Computed values

At the HSE06-D3(BJ)//r²SCAN+rVV10 level, the reaction O-[C3H9Si]* + AlMe2(OiPr) → O-AlMe(OiPr)* + [C3H9Si]Me (AlMe2(OiPr) = isopropoxodimethylaluminium) at a full inhibitor layer of (dimethylamino)trimethylsilane (bound by SiMe3(NMe2) + H* → SiC3H9* + C2H7N; 2.8 per nm²) on amorphous SiO2 with 4.1×10¹⁴ OH/cm² (1.45 nm² cell) (remark: not checked against measurements; one patch of a glass that a learned potential made; the slab has a lower form) shows a transition-state energy (relative to the separated reactants) of 1.02 eV, an activation barrier (from the adsorbed state) of 1.72 eV, a reaction energy (from the separated reactants to the adsorbed products) of -1.09 eV and a reaction energy (from the separated reactants to the separated products) of -0.55 eV.